{"compound": "monoclinic FeMn2F6", "space_group": "C2/m, monoclinic", "method": "r2SCAN+U", "ρ [g/cm3]": 4.33, "formation energy ΔEcp relative to the most competing phases [meV atom⁻¹]": 25}
{"compound": "monoclinic VBaLiO4", "space_group": "Cc, monoclinic", "method": "r2SCAN+rVV10", "ρ [g/cm3]": 4.09, "atomization energy per atom [eV/atom]": 5.81}
{"compound": "rhombohedral Tl2O (dithallium oxide)", "space_group": "R-3m, rhombohedral", "method": "r2SCAN+rVV10", "ρ [g/cm3]": 10.36, "formation energy ΔEcp relative to the most competing phases [meV atom⁻¹]": -85, "atomization energy per atom [eV/atom]": 3.20, "lab value": "density = 10.36 g/cm³ (rhombohedral), cohesive energy = 2.69 eV per atom (heats of formation)"}
{"compound": "tetragonal Al4Ni3Sc4Si4", "space_group": "I4/mmm, tetragonal", "method": "DFT (PBE)", "ρ [g/cm3]": 3.93, "formation energy ΔEcp relative to the most competing phases [meV atom⁻¹]": 93, "atomization energy per atom [eV/atom]": 4.83, "density of states at the Fermi level [per eV per atom]": 0.58}
{"compound": "tetragonal Os5Ta2Ti3", "space_group": "P4/mmm, tetragonal", "method": "DFT (PBE)", "ρ [g/cm3]": 15.76, "formation energy ΔEcp relative to the most competing phases [meV atom⁻¹]": -2, "atomization energy per atom [eV/atom]": 7.95, "density of states at the Fermi level [per eV per atom]": 0.58}
{"compound": "rhombohedral Hg3Rb", "space_group": "R-3m, rhombohedral", "method": "DFT (r2SCAN)", "ρ [g/cm3]": 8.64, "formation energy ΔEcp relative to the most competing phases [meV atom⁻¹]": 30, "atomization energy per atom [eV/atom]": 0.76, "density of states at the Fermi level [per eV per atom]": 0.40}
{"compound": "NiVF6", "space_group": "R-3", "method": "r2SCAN+U", "ρ [g/cm3]": 3.87}
{"compound": "hexagonal BeCo3Re2", "space_group": "P6_3/mmc, hexagonal", "system": "NM calculation", "method": "DFT (r2SCAN)", "ρ [g/cm3]": 14.18, "atomization energy per atom [eV/atom]": 5.52, "density of states at the Fermi level [per eV per atom]": 1.012}
{"compound": "tetragonal Bi2InNa", "space_group": "P4/mmm, tetragonal", "method": "DFT (r2SCAN)", "ρ [g/cm3]": 7.98, "atomization energy per atom [eV/atom]": 2.17, "density of states at the Fermi level [per eV per atom]": 0.41}
{"compound": "cubic Li3Bi", "space_group": "Fm-3m", "method": "r2SCAN+rVV10", "ρ [g/cm3]": 5.12, "formation energy ΔEcp relative to the most competing phases [meV atom⁻¹]": -72, "lab value": "density = 5.03 g/cm³ (cubic, X-ray)"}
{"compound": "orthorhombic Be2Ti3ZrB2", "space_group": "Pmm2, orthorhombic", "method": "DFT (r2SCAN)", "ρ [g/cm3]": 4.56, "formation energy ΔEcp relative to the most competing phases [meV atom⁻¹]": 118, "atomization energy per atom [eV/atom]": 5.39, "density of states at the Fermi level [per eV per atom]": 0.38}
{"compound": "orthorhombic Fe4O5", "space_group": "Cmcm, orthorhombic", "method": "r2SCAN+U", "ρ [g/cm3]": 5.57, "formation energy ΔEcp relative to the most competing phases [meV atom⁻¹]": 85, "density of states at the Fermi level [per eV per atom]": 0.14}
{"compound": "orthorhombic CoMo2P2", "space_group": "Pnma, orthorhombic", "method": "DFT (r2SCAN)", "ρ [g/cm3]": 7.78, "formation energy ΔEcp relative to the most competing phases [meV atom⁻¹]": 188, "atomization energy per atom [eV/atom]": 4.98, "density of states at the Fermi level [per eV per atom]": 0.52}
{"compound": "rhombohedral Mn5LuSb6", "space_group": "R-3, rhombohedral", "method": "DFT (r2SCAN)", "ρ [g/cm3]": 7.00, "formation energy ΔEcp relative to the most competing phases [meV atom⁻¹]": 68, "atomization energy per atom [eV/atom]": 3.31, "density of states at the Fermi level [per eV per atom]": 0.36}
{"compound": "orthorhombic ZnRb2O2", "space_group": "Ibam, orthorhombic", "method": "DFT (r2SCAN)", "ρ [g/cm3]": 4.73, "formation energy ΔEcp relative to the most competing phases [meV atom⁻¹]": 8, "atomization energy per atom [eV/atom]": 3.15}
{"compound": "orthorhombic RuCrSr2O6", "space_group": "Cmc2_1, orthorhombic", "method": "DFT (r2SCAN)", "ρ [g/cm3]": 5.72, "formation energy ΔEcp relative to the most competing phases [meV atom⁻¹]": 26, "atomization energy per atom [eV/atom]": 5.44}